First-principles data

TASK predicts that O interstitial near the amorphous HfO2/amorphous InGaZnO4 interface (3.2 Å into the amorphous HfO2 from interface 2, bonded to 1 Hf + 1 O at charge +2, bonded to 1 Ga + 2 In + 1 Zn at charge -2) (remark: one site in one model; the defect moves or rebonds away from this site; its depth differs with its charge; the same calculation in HSE06 missed its lab check) has an effective correlation energy U (charge 0) of 1.92 eV. TASK predicts that As_Ga near the pseudomorphic In0.5Ga0.5As/InP(001) heterointerface (5.2 Å from interface 1 on the In0.5Ga0.5As side, site with 4 As neighbors) (remark: one site in one model; the same calculation in HSE06 missed its lab check) has an effective correlation energy U (charge +1) of 0.32 eV. TASK gives interstitial Fe near the Si(001)/Si4O5N2 interface (0.2 Å into the Si from interface 2, bonded to 1 N + 4 Si at charge +2, bonded to 1 N + 5 Si at charge -1) (remark: one site in one model; includes a wider rearrangement of the stack; not converged with the cell's size) an effective correlation energy U (charge +1) of 1.90 eV and an effective correlation energy U (charge 0) of 0.56 eV. HISS predicts that an interstitial O2 molecule in 3:1:1 amorphous In-Ga-Zn oxide (ratio In:Ga:Zn) (average over sites adjacent to voids) (remark: a learned potential made the glass; not checked against measurements, and a related check on crystals missed) has an effective correlation energy U of 0.28 eV.